compound	space group	method	result
Sn$_{2}$Al$_{3}$La$_{3}$	Cmcm, #63	r2SCAN	absorption of a small sphere in water (400 to 700 nm) 15 μm²/μm³; absorption of a small sphere in water (700 to 1350 nm) 5.8 μm²/μm³
In$_{2}$Au$_{4}$Pd	Cmmm, #65	r2SCAN	states at Fermi level with spin-orbit coupling 0.37 per eV per atom
Pt$_{2}$YGe$_{2}$	C2/m, #12	r2SCAN	unscreened plasma energy of free electrons 4.89 eV; least unscreened plasma energy over polarisations 4.20 eV; lowest plasmon 15.08 eV; plasmonic quality −ε1/ε2 at 633 nm 0.08; sunlight absorbed by an opaque piece 45 %; daylight through a 10 nm film 33 %
Rb2BaCdAs2	Pmc21	r²SCAN+rVV10	mean Bader basin volume (Rb) 28.5 Å³; mean Bader basin volume (Ba) 28.3 Å³; mean Bader basin volume (Cd) 25.3 Å³; mean Bader basin volume (As) 40.1 Å³